Calculated properties

r2SCAN+D3(BJ) gives SrAu2F12 (strontium hexafluoroaurate) (P-4m2, no. 115) a formation energy of -1.66 eV/atom.
DFT-PBEsol predicts that Ba2AlSbO6 (Fm-3m) has a volume of 12.5 Å³/atom.